First-principles data

Q: What does PET-OMat-S (machine-learned potential) give for the Sr-Pt-Sn compound Sr2Pt3Sn (R-3m, No. 166)?
A: The lowest optical phonon at the zone centre (negative if imaginary) is 69.28 cm⁻¹.

Task: estimate the PET-OMat-S (machine-learned potential) result for Mg2HgBN3 (P6_3/mmc, No. 194) (remark: doubtful: the cell is unstable against strain in DFT).
Answer: elastic constant C44 24.55 GPa, Poisson's ratio (Hill average) 0.384, longitudinal speed of sound in a polycrystal 4.991 km/s, transverse speed of sound in a polycrystal 2.168 km/s and elastic Debye temperature 299.6 K